Calculated properties

Y3ScO6 (space group R3), +1.6% strain along the [0001] axis, no transverse cell relaxation by DFT-PBEsol (remark: doubtful) → orientationally averaged effective hole mass (harmonic average) 2.627 m_0
LaGaN2 (space group P3_121) by DFT-PBEsol → orientationally averaged effective hole mass (harmonic average) 1.261 m_0